{"compound": "(11-20) rhombohedral ScZnInO4 surface", "space_group": "No. 160", "system": "film thickness 5.2 Å", "method": "DFT-PBE", "electron affinity χ [eV]": 3.77}